DFT results

According to rVV10, perovskite KCuF3 [I4/mcm] has a ΔEf of -2.27 eV/atom.